DFT-PBEsol predicts that HfZnGa (#194) has an elastic modulus C33 of 190.6 GPa, an elastic modulus C44 of 105.5 GPa, a ν (Hill average) of 0.228, a polycrystalline longitudinal sound velocity of 4.780 km/s, a shear sound speed (polycrystalline) of 2.836 km/s and an elastic Debye temperature θD of 368.8 K.

DFT-HSE06 gives Mo4AgGeC2 (P-6m2) an elastic modulus C33 of 297.7 GPa, an elastic modulus C44 of 73.52 GPa, a ν (Hill average) of 0.317, a polycrystalline longitudinal sound velocity of 5.971 km/s, a shear sound speed (polycrystalline) of 3.092 km/s and an elastic Debye temperature θD of 432.9 K.

DFT-PBEsol gives Pd6HfGe4 (#187) an elastic modulus C33 of 185.4 GPa, an elastic modulus C44 of 72.84 GPa, a ν (Hill average) of 0.391, a polycrystalline longitudinal sound velocity of 4.586 km/s, a shear sound speed (polycrystalline) of 1.942 km/s and an elastic Debye temperature θD of 261.7 K.

DFT-PBEsol predicts that RbAlAsH (#186) has an elastic modulus C33 of 50.96 GPa, an elastic modulus C44 of 22.46 GPa, a ν (Hill average) of 0.234, a polycrystalline longitudinal sound velocity of 4.424 km/s, a shear sound speed (polycrystalline) of 2.606 km/s and an elastic Debye temperature θD of 302.8 K.

DFT-PBEsol gives ScRhGeAl4 (#123) an elastic modulus C33 of 200.7 GPa, an elastic modulus C44 of 49.30 GPa, a ν (Hill average) of 0.283, a polycrystalline longitudinal sound velocity of 6.172 km/s, a shear sound speed (polycrystalline) of 3.398 km/s and an elastic Debye temperature θD of 441.8 K.

DFT-HSE06 gives TiCu2Al (P4/mmm) an elastic modulus C33 of 177.5 GPa, an elastic modulus C44 of 105.4 GPa, a largest atomic spin magnetic moment of 0.860 Bohr magnetons, a ν (Hill average) of 0.241, a polycrystalline longitudinal sound velocity of 6.155 km/s and a shear sound speed (polycrystalline) of 3.594 km/s.

DFT-r2SCAN predicts that CdRuNi2C (P4/mmm) has an elastic modulus C33 of 485.1 GPa, an elastic modulus C44 of 84.98 GPa, a ν (Hill average) of 0.309, a polycrystalline longitudinal sound velocity of 6.030 km/s, a shear sound speed (polycrystalline) of 3.172 km/s and an elastic Debye temperature θD of 461.2 K.

DFT-PBEsol gives TaNb2WCo8 (P3m1) an elastic modulus C33 of 478.1 GPa, an elastic modulus C44 of 80.99 GPa, a ν (Hill average) of 0.317, a polycrystalline longitudinal sound velocity of 6.068 km/s, a shear sound speed (polycrystalline) of 3.139 km/s and an elastic Debye temperature θD of 456.2 K.